First-principles data

Q: What does DFT (r2SCAN) give for an In atom (with a share of the trapped electrons; neighbours O at 2.19, 2.20, 2.25, 2.27 and 2.29 Å; nearest metal In at 3.04 Å; 1.97 Å from the defect) at an O vacancy (charge 0; the missing O was bonded to 3 In; nearest metals In at 1.7 Å, In at 2.0 Å, In at 2.1 Å, In at 3.7 Å and In at 3.7 Å) in amorphous In-Ga oxide (In:Ga = 3:1) (remark: not checked against measurements; a learned potential made the glass; the structure isn't a minimum in HSE06; it may ionize in a larger cell; with the core hole its sign may differ)?
A: The initial-state In 1s binding energy relative to the average for indium in the defect-free film is 0.38 eV and the initial-state contribution to the In 1s binding energy shift, referenced to the same atom with no defect present is 0.55 eV.

Task: estimate the DFT (r2SCAN) result for an In atom (bonded to 5 O; 3.56 Å from the defect) at an O vacancy (charge +2; the missing O was bonded to 1 In, 1 Ga and 2 Zn; nearest metals Zn at 2.0 Å, Zn at 2.3 Å, In at 2.6 Å, Ga at 2.6 Å and In at 3.3 Å) in amorphous In-Ga-Zn oxide (In:Ga:Zn = 3:1:2) (remark: not checked against measurements; a learned potential made the glass; without the cell's charged background, about 0.2 eV higher per unit of positive charge; with the core hole its sign may differ).
Answer: initial-state In 1s binding energy relative to the average for indium in the defect-free film -0.03 eV and initial-state contribution to the In 1s binding energy shift, referenced to the same atom with no defect present -0.41 eV

Q: What does DFT (r2SCAN) give for an In atom (bonded to 5 O; 3.77 Å from the defect) at an O vacancy holding one H (charge -1; as H on metal; the missing O was bonded to 1 In, 2 Ga and 1 Zn; nearest metals Ga at 1.8 Å, In at 2.0 Å, In at 2.2 Å, Zn at 2.5 Å and In at 3.2 Å) in amorphous In-Ga-Zn oxide (In:Ga:Zn = 1:2:1) (remark: not checked against measurements; a learned potential made the glass; the structure isn't a minimum in HSE06; metals trap two of the electrons, and in HSE06 such forms are almost never as stable as charge +1; without the cell's charged background, about 0.2 eV higher per unit of positive charge; with the core hole its sign may differ)?
A: The initial-state In 1s binding energy relative to the average for indium in the defect-free film is -0.23 eV and the initial-state contribution to the In 1s binding energy shift, referenced to the same atom with no defect present is -0.26 eV.

Task: estimate the DFT (r2SCAN) result for an In atom (bonded to 6 O; 3.99 Å from the defect) at an O vacancy (charge 0; the missing O was bonded to 3 In and 1 Zn; nearest metals In at 1.2 Å, Zn at 2.1 Å, In at 2.3 Å, In at 3.1 Å and In at 3.2 Å) in amorphous oxide of In and Zn in the atomic ratio 1:2 (remark: not checked against measurements; a learned potential made the glass; the structure isn't a minimum in HSE06; with the core hole its sign may differ).
Answer: initial-state In 1s binding energy relative to the average for indium in the defect-free film 0.17 eV and initial-state contribution to the In 1s binding energy shift, referenced to the same atom with no defect present 0.13 eV

Task: estimate the DFT (r2SCAN) result for an In atom (bonded to 6 O; 2.89 Å from the defect) at interstitial H (charge -1; as a hydroxyl; nearest metals Zn at 2.5 Å, Zn at 2.6 Å, Zn at 2.6 Å, In at 2.9 Å and In at 2.9 Å) in amorphous InGaZnO_x (In/Ga/Zn molar ratio 5/1/3) (remark: not checked against measurements; a learned potential made the glass; metals trap two of the electrons, and in HSE06 such forms are almost never as stable as charge +1; includes a lasting rearrangement of the glass; without the cell's charged background, about 0.2 eV higher per unit of positive charge; with the core hole its sign may differ).
Answer: initial-state In 1s binding energy relative to the average for indium in the defect-free film -0.18 eV and initial-state contribution to the In 1s binding energy shift, referenced to the same atom with no defect present 0.17 eV

Task: estimate the DFT (r2SCAN) result for an In atom (bonded to 5 O; 3.37 Å from the defect) at an O vacancy (charge +2; the missing O was bonded to 1 In, 1 Ga and 1 Zn; nearest metals Ga at 2.2 Å, In at 2.3 Å, Zn at 2.3 Å, Zn at 2.7 Å and Zn at 3.2 Å) in amorphous InGaZnO4 (cooled at 3 K/ps) (remark: not checked against measurements; a learned potential made the glass; without the cell's charged background, about 0.2 eV higher per unit of positive charge; with the core hole its sign may differ).
Answer: initial-state In 1s binding energy relative to the average for indium in the defect-free film -0.01 eV and initial-state contribution to the In 1s binding energy shift, referenced to the same atom with no defect present 0.00 eV

Q: What does DFT (r2SCAN) give for an In atom (with a share of the trapped electrons; neighbours O at 2.09, 2.25, 2.34 and 2.45 Å; nearest metal Ga at 2.61 Å; 1.09 Å from the defect) at an O vacancy (charge 0; the missing O was bonded to 1 In and 2 Ga; nearest metals In at 1.1 Å, Ga at 1.5 Å, Ga at 3.2 Å, Ga at 3.3 Å and Ga at 3.4 Å) in amorphous InGaZnO_x (In/Ga/Zn molar ratio 1/4/1) (remark: not checked against measurements; a learned potential made the glass; includes a lasting rearrangement of the glass; with the core hole its sign may differ)?
A: The initial-state In 1s binding energy relative to the average for indium in the defect-free film is 0.50 eV and the initial-state contribution to the In 1s binding energy shift, referenced to the same atom with no defect present is 0.30 eV.

Q: What does DFT (r2SCAN) give for an In atom (bonded to 6 O; 3.72 Å from the defect) at an O vacancy (charge 0; the missing O was bonded to 1 In, 1 Ga and 1 Zn; nearest metals Ga at 1.5 Å, Zn at 1.7 Å, In at 2.4 Å, Zn at 3.2 Å and In at 3.7 Å) in amorphous InGaZnO_x (In/Ga/Zn molar ratio 5/1/6) (remark: not checked against measurements; a learned potential made the glass; with the core hole its sign may differ)?
A: The initial-state In 1s binding energy relative to the average for indium in the defect-free film is 0.04 eV and the initial-state contribution to the In 1s binding energy shift, referenced to the same atom with no defect present is -0.02 eV.

Q: What does DFT (r2SCAN) give for an In atom (bonded to 5 O; to 6 O without the defect; 2.62 Å from the defect) at an O vacancy holding two H (charge +2; as one H on metal and a hydroxyl; the missing O was bonded to 3 In and 1 Ga; nearest metals In at 2.1 Å, Ga at 2.1 Å, In at 2.4 Å, In at 2.6 Å and In at 3.3 Å) in amorphous In-Ga oxide (In:Ga = 2:1) (remark: not checked against measurements; a learned potential made the glass; without the cell's charged background, about 0.2 eV higher per unit of positive charge; with the core hole its sign may differ)?
A: The initial-state In 1s binding energy relative to the average for indium in the defect-free film is 0.36 eV and the initial-state contribution to the In 1s binding energy shift, referenced to the same atom with no defect present is 0.14 eV.

Q: What does DFT (r2SCAN) give for an In atom (bonded to 6 O; 2.84 Å from the defect) at interstitial H (charge -1; as a hydroxyl; nearest metals Zn at 2.3 Å, In at 2.5 Å, Zn at 2.5 Å, In at 2.6 Å and Ga at 2.7 Å) in amorphous In-Ga-Zn oxide (In:Ga:Zn = 2:1:2) (remark: not checked against measurements; a learned potential made the glass; it may ionize in a larger cell; metals trap two of the electrons, and in HSE06 such forms are almost never as stable as charge +1; includes a lasting rearrangement of the glass; without the cell's charged background, about 0.2 eV higher per unit of positive charge; with the core hole its sign may differ)?
A: The initial-state In 1s binding energy relative to the average for indium in the defect-free film is 0.17 eV and the initial-state contribution to the In 1s binding energy shift, referenced to the same atom with no defect present is 0.12 eV.

Task: estimate the DFT (r2SCAN) result for an In atom (bonded to 6 O; 3.60 Å from the defect) at interstitial H (charge +1; as a hydroxyl; nearest metals In at 2.6 Å, In at 2.6 Å, In at 2.8 Å, In at 2.8 Å and In at 3.5 Å) in am-In₂O₃ (remark: not checked against measurements; a learned potential made the glass; without the cell's charged background, about 0.2 eV higher per unit of positive charge; with the core hole its sign may differ).
Answer: initial-state In 1s binding energy relative to the average for indium in the defect-free film -0.20 eV and initial-state contribution to the In 1s binding energy shift, referenced to the same atom with no defect present 0.00 eV

Task: estimate the DFT (r2SCAN) result for an In atom (bonded to 5 O and 1 H; to 6 O without the defect; 1.94 Å from the defect) at an O vacancy holding one H (charge +1; as H on metal; the missing O was bonded to 1 In and 2 Ga; nearest metals Ga at 2.0 Å, In at 2.0 Å, Ga at 2.4 Å, Ga at 3.5 Å and Zn at 3.5 Å) in amorphous InGaZnO_x (In/Ga/Zn molar ratio 2/3/1) (remark: not checked against measurements; a learned potential made the glass; without the cell's charged background, about 0.2 eV higher per unit of positive charge; with the core hole its sign may differ).
Answer: initial-state In 1s binding energy relative to the average for indium in the defect-free film 0.40 eV and initial-state contribution to the In 1s binding energy shift, referenced to the same atom with no defect present 0.36 eV